First-principles data

- otherwise H-covered Si(001)-2×1, reaction GeH3C4H9(g) → GeH2C4H9* + H* (dissociative adsorption) at the two atoms of one dimer (bare Si and bare Si), 2.36 nm² cell: HSE06-D3(BJ)//r²SCAN+rVV10 with a ωB97M-V cluster correction (remark: not checked against measurements) energy change on reactant adsorption (adsorbed minus separated) -0.70 eV, reaction energy relative to the separated reactants -2.79 eV
- gas-phase reaction SiH3N(C(CH3)(NCH(CH3)2))(CH(CH3)2) → SiH3N(C(CH3)(NCHCH3))(CH(CH3)2) + CH3: RPBE//PBE0-D3(BJ) (remark: not checked against measurements) molar reaction enthalpy at 298 K 255.6 kJ/mol
- SiO2(101) surface (α-cristobalite) bearing 4.9 OH/nm² as single silanols, reaction O-HfCl3* + MeNH2 → O-HfCl2(NHMe)* + HCl (co-reactant's ligand exchange; following O-H* + HfCl4 → O-HfCl3* + HCl; the grafted Hf is bonded to one O and one OH of the surface), 1.63 nm² surface cell: r²SCAN+rVV10 interatomic distance of the newly created Hf-N bond in the reaction product 2.00 Å
- hydroxylated monoclinic HfO2(-111) surface (2.3 terminal OH/nm², 2.3 bridging OH/nm²), Hf atom (bonded to 4 N and C, and to 2 O of the surface) of intact adsorbed Hf(NEtMe)4, coverage 0.76 × 10¹⁴ cm⁻²: PBEsol ΔSCF on r²SCAN+rVV10 geometries (remark: its lab check passed, but had no case like this; its calibration, in a metal, may not carry over; less sure for a transition metal in a compound) Hf 4f7/2 core-level binding energy (CLBE, from the surface's pre-adsorption vacuum level, aligned to one measured peak) 20.56 eV